DFT results

Within GGA-PBEsol, a (110) film of cobalt disilicide (CoSi₂) (about 8 Å thick) is found to have an a of 3.757 Å, a lattice parameter b of 5.313 Å, an average nearest-neighbour interatomic distance of 2.296 Å and a vertical distance between the top and bottom atoms of 5.729 Å.

The (11-20) surface of CuGaSTe in R3m (6.0 Å film) was studied in PBE+D3(BJ), where its electron affinity equals 4.6 eV.

A V_Sb⁰ center in rock-salt yttrium antimonide (32-atom cell, Y-rich) was studied in GGA-PBEsol, where its defect formation enthalpy ΔH_f equals 0.7 eV.

A Se_Te⁰ center (site 2 of 2) in Mo₂SSeTe₂ in P3m1, #156 (24-atom cell, from the pure elements) was studied in MACE-MPA-0+D3(BJ) (machine-learned potential), where its defect formation enthalpy ΔH_f equals -0.7 eV.